Simulation summary

According to r2SCAN+U, LaAc$_{3}$Cr$_{4}$O$_{12}$ (space group Pm, monoclinic) has a number of 5d electrons per lanthanum atom in filled states of 1.1, a VBM-referenced center of mass of the occupied La 5d partial DOS of -3.45 eV, a number of 4f electrons per lanthanum atom in filled states of 0.2, a VBM-referenced center of mass of the occupied La 4f partial DOS of -2.52 eV, a number of 3d electrons per chromium atom in filled states of 4.1 and a VBM-referenced center of mass of the occupied Cr 3d partial DOS of -2.31 eV.
At the r2SCAN level, Sc$_{4}$Pd$_{3}$Ag (space group P4/mmm, tetragonal) shows a N_3d(E$_{F}$) of Sc in states/(eV·Sc atom) of 0.70, a N_4d(E$_{F}$) of Pd in states/(eV·Pd atom) of 0.17 and a N_4d(E$_{F}$) of Ag in states/(eV·Ag atom) of 0.058.